Computed values

1. bare W(110), reaction C3H7O* → C3H7* + O* at a full inhibitor layer of isopropanol (bound by iPrOH → C3H7O* + ½ H2; 4.0 per nm²), 1.48 nm² cell: transition-state theory on r2SCAN+rVV10 (remark: this method missed its lab check on layers' densities and losses; a higher saddle may lie on the way; an unconfirmed saddle; an upper limit; its electronic state is in doubt; with estimated vibrations) Arrhenius activation energy for the forward reaction (250 °C) 0.63 eV, logarithmic forward prefactor log10(ν$_f$/s⁻¹) at 250 °C 13.5, log10 of the first-order rate constant of the forward reaction in s⁻¹ at 250 °C 7.4, log10 of forward reaction events per site per second at 250 °C, disregarding the reverse reaction 7.4
2. cobaltocene-exposed amorphous Al$_2$O$_3$ (7.2 OH·nm⁻²) carrying O-Co(C$_5$H$_5$)* from reaction with O-H*, with CpH released, reaction Co(C5H5)* + H2 → CoH(C5H5)* + H* (with that H on an atom that held the fragment), cell footprint 1.11 nm²: ωB97M-V//r2SCAN+rVV10 (remark: not checked against measurements; its electronic state is in doubt; one patch of a glass that a learned potential made; the precursor's own reaction is doubtful; the reference surface isn't in its lowest form; the slab has a lower form) ΔE$_{TS}$ (vs. separated reactants) 0.38 eV
3. clean (110) surface of molybdenum, reaction [C3H4F3S]* + MoO2Cl2 → Cl* + [C3H4F3S]MoO2Cl at a full inhibitor layer of CF3C2H4SH (bound by CF3C2H4SH → C3H4SF3* + ½ H2; 5.9 per nm²), surface cell area 1.54 nm², p = 10 Pa: transition-state theory on optB88-vdW//r2SCAN+rVV10 (remark: not checked against measurements; from a constrained structure, not a true saddle; its electronic state is in doubt; the top may be a constrained point on the way into the layer; with estimated vibrations) log10 of the first-order rate constant for reaction of the adsorbed species, in s⁻¹, at 400 °C -15.6
4. clean (0001) surface of ruthenium, tris(acetylacetonato)iridium adsorbed, cell footprint 1.57 nm²: rev-vdW-DF2//r2SCAN+rVV10 (remark: this method missed its lab check on desorption; crowded by its periodic images; the adsorbed molecule has a nearly broken bond) adsorption energy for molecular (undissociated) adsorption, negative if favourable -3.48 eV
5. bare amorphous HfO2, reaction [C6H5N]H* + Ru(EtCp)2 → [C6H5N]Ru(EtCp)* + EtCpH (Ru(EtCp)2 = bis(ethylcyclopentadienyl)ruthenium) at a full inhibitor layer of aniline (bound by aniline → C6H6N* + H*; 1.7 per nm²), 1.19 nm² cell, gas at 10 Pa: transition-state theory on rev-vdW-DF2//r2SCAN+rVV10 (remark: not checked against measurements; crowded by its periodic images; one patch of a glass that a learned potential made; with estimated vibrations) Arrhenius activation energy E$_a$ with the adsorbed state as initial state, T = 250 °C 3.18 eV, log10 of the first-order rate constant for reaction of the adsorbed species, in s⁻¹, at 250 °C -16.7
6. amorphous SiO2 with 4.1 OH per nm², reaction O-H* + Ta(NtBu)(NMe2)3 → O-Ta(NtBu)(NMe2)2* + HNMe2 (Ta(NtBu)(NMe2)3 = (tert-butylimido)tris(dimethylamido)tantalum) at a full inhibitor layer of (dimethylamino)trimethylsilane (bound by SiMe3(NMe2) + H* → SiC3H9* + C2H7N; 2.8 per nm²), less one molecule per cell,, 1.45 nm² cell: ωB97M-V//r2SCAN+rVV10 (remark: not checked against measurements; includes a rearrangement of the surface; one patch of a glass that a learned potential made; the slab has a lower form) increase in TS energy caused by the inhibitor, relative to the uninhibited surface, each at its best site 0.45 eV
7. bare Cu(111), reaction Ru(C6H6)(chd) → C12H13Ru* + H* (by C-H scission; Ru(C6H6)(chd) = (benzene)(1,3-cyclohexadiene)ruthenium) at a full inhibitor layer of aniline (bound by aniline → C6H6N* + ½ H2; 5.4 per nm²), 1.48 nm² cell: r2SCAN+rVV10 (remark: not checked against measurements; a surface atom is drawn up, over an unknown barrier; from a constrained structure, not a true saddle) ΔE$_{TS}$ (vs. separated reactants) 3.04 eV, activation barrier from the adsorbed state 3.52 eV, increase in TS energy caused by the inhibitor, relative to the uninhibited surface, each at its best site 3.06 eV
8. TiN(111), with a full layer of O in the places of the next N, and H on one O in three, carrying the product of O-H* + RuCpEt(CO)2 → O-RuEt(CO)2* + CpH, reaction RuEt(CO)2* + H2 → RuH(CO)2* + C2H6, 0.93 nm² cell, gas at 10 Pa: transition-state theory on optB88-vdW//r2SCAN+rVV10 (remark: not checked against measurements; a higher saddle may lie on the way; the precursor's own reaction is doubtful) Arrhenius activation energy E$_a$ with the adsorbed state as initial state, T = 250 °C 1.35 eV, log10 of the first-order rate constant for reaction of the adsorbed species, in s⁻¹, at 250 °C -2.2, log10(k$_{rev}$/s⁻¹) at 250 °C 10.2, log10 of the reaction probability at 250 °C -14.8